We ran GW (G0W0 from HSE06) on Ag3NaSe4Si (space group No. 215) (constrained to the NaAg3TiSe4 lattice) and found that its calculated band gap is 1.82 eV.
When Al4Ba2Ga3InSr2 (space group No. 107) is calculated with DFT-HSE06, the calculated band gap is 0.00 eV.
When Si5Sn (space group No. 119) is calculated with HISS, the calculated band gap is 1.08 eV.
When Ca2GaNPt (space group No. 123) is calculated with DFT-HSE06, the calculated band gap is 0.00 eV.
We ran DFT-r2SCAN on Hg5Mg2Te7 (space group No. 160) and found that its calculated band gap is 0.00 eV.
We ran DFT-HSE06 on GeNi4Y (space group No. 65) and found that its calculated band gap is 0.00 eV.
We ran DFT-HSE06 on β-LiAl (space group Fd-3m) and found that its calculated band gap is 0.00 eV. When it is measured, the band gap is 0 eV (NaTl type, metallic, no gap).
When Hf3Mg3NiPd5 (space group No. 35) (at p = 8 GPa) is calculated with TPSS, the calculated band gap is 0.00 eV.
When AlInN2 (space group No. 166) (at p = 10 GPa) is calculated with DFT-HSE06, the calculated band gap is 3.53 eV. In experiments on Al0.5In0.5N (alloy, wurtzite, P63mc), the optical gap is 2.56 eV (film, sputtered on sapphire, degenerate n-type 10^20-10^21 cm-3, Burstein-Moss shifted).
We ran DD-r2SCANH on Pb3Se2Sn2Te3 (space group No. 160) and found that its calculated band gap is 0.58 eV.
When TiNbSiC (space group P-6m2) is calculated with DFT-HSE06, the calculated band gap is 0.00 eV.
We ran DFT-HSE06 on Pd2Si2Zn (space group No. 12) and found that its calculated band gap is 0.00 eV.
We ran DD-r2SCANH+SOC on Al2GeMgO6 (space group No. 146) (constrained to the MgAl2SnO6 lattice) and found that its calculated band gap is 7.29 eV.
When Ag3Ga2 (space group No. 164) is calculated with AM05, the calculated band gap is 0.00 eV.
We ran DFT-HSE06 on BiPSc2 (space group No. 194) (at p = 0.5 GPa) and found that its calculated band gap is 0.00 eV.
When Ca3As2 (calcium arsenide) (space group No. 164) is calculated with DFT-HSE06 (remark: doubtful: it relaxed to a cell whose proportions differ from the given one's by over 8%), the calculated band gap is 1.94 eV.